Computed values

Task: estimate the r²SCAN + T-matrix and Boltzmann transport result for a P(N) center in beta-Si3N4 (No. 176) (6h N site, charge -2, P relaxed off-centre, no free-carrier scattering, 1×10²⁰ cm⁻³, direction-averaged) (remark: this method missed its lab check on dopants that give free carriers; the defect's scattering is probably a little low; this method makes the pure crystal's conductivity far too high).
Answer: thermal conductivity (lattice part, 200 K) 120 W/mK, thermal conductivity (lattice part, 400 K) 63.5 W/mK and thermal conductivity (lattice part, 600 K) 45.9 W/mK